## C2 Hf1 N5 Nb6 (Imm2, No. 44), under 12 GPa
DFT-PBEsol results
atomic volume: 10 Å3/atom

## Ba2 Co1 Li1 N1 (P4/mmm, No. 123)
hybrid DFT (HSE06) results
theoretical band gap: 0.0 eV

## Ga3 La1 Mg4 (P4/mmm, No. 123)
DFT-PBEsol results
frequency of the lowest Γ-point optical mode (negative values denote imaginary frequencies): 75.42 cm-1

## Mn2 Mo1 Ni1 O6 (R3, No. 146), under 6 GPa
DFT (r2SCAN) results
remark: doubtful
atomic volume: 10 Å3/atom

## β-zinc pyrophosphate (C2/m, No. 12)
hybrid DFT (HSE06) results
absorption edge at α = 10 μm⁻¹: 8.049 eV
power reflection coefficient at 589 nm: 6.262 %
n(589 nm): 1.667
optical constant k at λ = 589 nm: 0.000
n(193 nm): 1.841
optical constant k at λ = 193 nm: 0.000

## Al4 Mn1 Ru5 (P4/mmm, No. 123)
DFT-PBEsol results
atomic volume: 13 Å3/atom

## Au2 Cd1 Se1 Si1 Te3 (P1, No. 1)
PET-MAD-S 1.6 (machine-learned potential) results
B0: 18 GPa

## Mg1 Pb2 S5 Sn2 (R3m, No. 160), under 2 GPa
DFT-PBEsol results
atomic volume: 23 Å3/atom